Calculated properties

[Stillinger-Weber (force field)] trigonal CdZn5S4Se2 (P3m1) (remark: without LO-TO splitting): highest Γ-point phonon frequency = 455 1/cm
[DFT (r2SCAN)] cubic Fr2KYBr6 (Fm-3m): heat of formation = -2.23 eV per atom
[DFT (LDA)] tetragonal HfMnGa (I4mm): Voigt–Reuss–Hill shear modulus = 71.54 GPa, Hill Young's modulus E_H = 188.7 GPa, elastic tensor component C11 = 265.8 GPa, elastic tensor component C12 = 116.4 GPa, elastic tensor component C13 = 142.7 GPa, elastic tensor component C33 = 226.2 GPa
[r²SCAN+SOC] Zr6AgIn (Pm-3): DOS near E_F (about ±0.2 eV) = 0.894 states/eV per atom
[LDA (VWN)] monoclinic Na2LaBiSe2S2 (P2/m) (remark: doubtful: it includes the strain energy of another functional's geometry): mixing enthalpy with respect to P2/m Na2LaBiS4 and P2/m Na2LaBiSe4 = 20.79 meV atom⁻¹
[DFT (r2SCAN)] orthorhombic InAlBP3 (Pmn2_1): volume per atom = 18.7 Å^3/atom
[HLE17] rhombohedral YCrF6 (R-3), (0001)-plane biaxial strain: -3%: largest local magnetic moment (spin contribution) = 2.936 μ_B
[DFT (r2SCAN)] tetragonal ordered HfTiGe0.5Si0.5 (P4mm): heat of formation = -0.76 eV per atom